First-principles data

| crystal | space group | system | functional | remark | result |
|---|---|---|---|---|---|
| barium silicide | No. 12 | Ga_{Si} defect (site 2 of 2), 1 in 16 | optPBE-vdW | doubtful: the average over energy may be far from the value at the Fermi level itself, and can even change the other way | density of states within about 0.4 eV of the Fermi energy 0.385 states/eV per atom |
| Al2Mn2LaC | No. 123 | neutral V_{La} defect, 24-atom cell | DFT (LDA) | - | density of states within about 0.4 eV of the Fermi energy 0.674 states/eV per atom; spin polarization near the Fermi level -23.74 %; max. atomic spin moment ms 1.185 μ_B |
| GaZnPdRh | No. 99 | neutral Rh_{Ga} defect, 32-atom cell | DFT-PBEsol | - | density of states within about 0.4 eV of the Fermi energy 0.371 states/eV per atom |
| Ca2Rh4InSb3 | C222 | Pb substituting for Sb (4-fold site), 1 in 9 | N12 | - | density of states within about 0.4 eV of the Fermi energy 0.622 states/eV per atom |
| ZrSc8N6 | No. 148 | O_{N} defect, 16.7% O | OFR2 | doubtful: the average over energy may be far from the value at the Fermi level itself, and can even change the other way | density of states within about 0.4 eV of the Fermi energy 0.435 states/eV per atom |
| BaCaMgAu2 | I-4m2 | neutral Au vacancy, 25-atom cell | DFT-r2SCAN | - | density of states within about 0.4 eV of the Fermi energy 0.618 states/eV per atom |
| Fe2Nb | No. 227 | Mo_{Fe} defect, 1 in 16 | DFT-r2SCAN | - | density of states within about 0.4 eV of the Fermi energy 0.939 states/eV per atom; spin polarization near the Fermi level 28.41 %; total spin moment ms of the cell 33.62 μ_B; max. atomic spin moment ms 2.554 μ_B |
| TiNi | No. 62 | Mo_{Ti} defect, 1 in 16 | r2SCAN+SOC | - | density of states within about 0.4 eV of the Fermi energy 0.886 states/eV per atom |